Simulation summary

At the r²SCAN level, Ge on Al's site next to a vacancy of O in α-Al2O3 in R-3c (in its lowest form at each charge) (remark: not checked against measurements) shows a lowest diagonal component of the elastic dipole tensor in its principal axes, for charge state -1 and a Fermi level at the valence band edge (positive if it swells the crystal) of 6.5 eV, an intermediate principal component of the defect elastic dipole in charge state -1, Fermi energy at the valence-band maximum, positive for a defect that expands the host of 18.4 eV and a largest elastic dipole eigenvalue at charge -1, Fermi energy at the valence-band maximum (positive if the lattice expands) of 19.8 eV.
At the ωB97M-V//PBE0-D3(BJ) level, the gas-phase reaction Pt(CH3)3Cp → Pt(CH3)2Cp + CH3 (remark: not checked against measurements) shows a molar reaction enthalpy at 298 K of 215.8 kJ mol⁻¹.
According to PBE0-D3(BJ)//ωB97X-D3(BJ), the gas-phase dissociative electron attachment e⁻ + SeCl(OMe) → Se(OMe)⁻ + Cl (remark: not checked against measurements) has a thermochemical threshold at 0 K of 0.92 eV.
At the r2SCAN+rVV10//rev-vdW-DF2 level, the reaction H2* → 2 H* on Si-terminated tetragonal MoSi2(112) precovered with 16.9 F per nm² (1.24 nm² cell) (remark: the same calculation in rev-vdW-DF2 missed its lab check on clean surfaces' barriers; the barrier may be too high, as the path starts above the reactants' lowest state; the surface itself rearranges; the layer rearranges into a higher form than its reference, and a lower one may exist; may include a further rebuilding of the surface; the saddle is mainly another motion than the bond's breaking) shows a TS energy vs. gas-phase reactant of 1.18 eV.